We ran r²SCAN on an O atom (neighbours In at 2.03 Å (which has 5 O), In at 2.07 Å (5 O), In at 2.10 Å (6 O); 2.58 Å from the defect) at an O vacancy with one H 4.6 Å away (charge +1; as H on metal; the missing O was bonded to 1 In and 3 Zn; the metals nearest to the vacant site are Zn at 1.9 Å, Zn at 2.3 Å, In at 2.6 Å, Zn at 2.9 Å and Ga at 3.2 Å) in a-InGaZnO$_4$ obtained at a quenching rate of 270 K ps⁻¹ (remark: such values missed their lab check; a learned potential made the glass; includes a lasting rearrangement of the glass) and found that its ¹⁷O C_Q is 5.12 MHz and its asymmetry η$_Q$ of the quadrupole coupling tensor is 0.31. When the band of the antisymmetric Ti-Cl stretch of Cl bonded to Ru and Ti (one mode per cell) at the reacting site after the step TiCl4 → TiCl3* + Cl* on bare Ru(0001) (1.0 nm² cell) is calculated with r²SCAN+rVV10 (remark: not checked against measurements; the product may have lower forms), the IR intensity per cell from the dynamic dipole normal to the surface is 0.0 km/mol. When the reaction O-H* + ZrI4 → O-ZrI3* + HI (first ligand exchange) on hydroxylated monoclinic HfO2(-111), with 2.3 terminal OH and 2.3 bridging OH per nm² (1.31 nm² cell) is calculated with rev-vdW-DF2//r²SCAN+rVV10 (remark: not checked against measurements; includes a rearrangement of the surface; other bonds change too; that state lies past the path's highest saddle), the adsorption energy E$_{ads}$ of the reactant (negative = exothermic) is -2.48 eV. When a vacancy–H defect pair (Va$_{Ga}$–H$_{i}$) in zinc-blende gallium monophosphide (charge 0, spin 1, about C3v symmetry, nucleus: P with 1 H at 1.41 Å and 3 Ga at 2.36 Å, 3.94 Å from the atom with the most spin) is calculated with PBEsol on HSE06 geometries, the spin-up minus spin-down electron count in the atom's Voronoi cell is 0.011 electrons.